EuGe2-type calcium disilicide(112̄0) slab (P3̄m1), 3.9 Å thick / DFT-PBEsol / mean density of states in a window of roughly ±0.2 eV centred on EF: 0.414 states/eV per atom
TiSn₂Se₆ (C2/m) / PBE+D3(BJ) / mean density of states in a window of roughly ±0.2 eV centred on EF: 0.295 states/eV per atom